DFT results

Q: What does r2SCAN+rVV10 give for the reaction C2H5* → H* + C2H4(g) (β-hydride elimination; the group's β H atom goes to a surface Sb atom that is bonded to its site) at two bonded surface atoms (Al-C2H5 and bare Sb) on otherwise clean AlSb(110) (1.61 nm² cell)?
A: The q_Bader of the reacting Sb atom at the TS is -1.15 e, the q_Bader of the reacting Al atom at the TS is 1.96 e and the q_Bader of the reacting H atom at the TS is -0.18 e.